crystal & space group & case & functional & remark & Ru magnetic moment [Bohr magnetons] \\
\hline
Cu & Fm-3m, #225 & Ru solute atom at the (100) surface, stepped (9 -1 1) surface without reconstruction, 11.4 Å terraces, steps parallel to [011], one first-layer Cu at the terrace center replaced by Ru for every 7.6 Å of step & RPBE on rescaled PBEsol geometries & relaxed with another moment than this method's & 1.2 \\